Computed values

| Formula | Case | Theory | Remark | Result |
|---|---|---|---|---|
| subsurface interstitial H under the Al-terminated θ-CuAl2(001) surface | 1.4 H atoms/nm², most stable site up to 2.15 Å deep | BEEF-vdW on rescaled rev-vdW-DF2 geometries | the same calculation in rev-vdW-DF2 missed its lab check on pure metals | E_abs(H) vs. ½ H2(g) (exothermic if < 0) 0.60 eV; energy with respect to surface-adsorbed H 0.61 eV |
| subsurface boron occupying an interstitial position in Ru(10-11) | energetically most favourable site 2.15–4.3 Å into the slab, at 1.5 B atoms per square nanometre | r2SCAN+rVV10 on rescaled rev-vdW-DF2 geometries | the same calculation in rev-vdW-DF2 missed its lab check on pure metals | energy of absorption per B atom from BH3 gas with release of 3/2 H2 gas (negative if exothermic) -0.14 eV; energy with respect to surface-adsorbed B 2.22 eV |
| S at a subsurface interstitial position under TiN(100) | energetically most favourable site 2.15–4.3 Å into the slab, at 1.4 S atoms per square nanometre | r2SCAN+rVV10 on rescaled rev-vdW-DF2 geometries | the same calculation in rev-vdW-DF2 missed its lab check on pure metals; a host atom moved far off its site; metastable, as a structure with a displaced host atom lies over 1 eV lower | E_abs (S reference: H2S(g) − H2(g), exothermic if < 0) 9.08 eV; energy with respect to surface-adsorbed S 9.95 eV |
| subsurface interstitial S under the Ta(110) surface | 1.6 S atoms/nm², most stable site up to 2.15 Å deep | BEEF-vdW on rescaled rev-vdW-DF2 geometries | the same calculation in rev-vdW-DF2 missed its lab check on pure metals; a host atom moved far off its site | E_abs (S reference: H2S(g) − H2(g), exothermic if < 0) -0.08 eV; energy with respect to surface-adsorbed S 3.26 eV |
| subsurface hydrogen occupying an interstitial position in Al(111) | energetically most favourable site 2.15–4.3 Å into the slab, at 2.0 H atoms per square nanometre | r2SCAN+rVV10 on rescaled rev-vdW-DF2 geometries | - | E_abs(H) vs. ½ H2(g) (exothermic if < 0) 0.64 eV |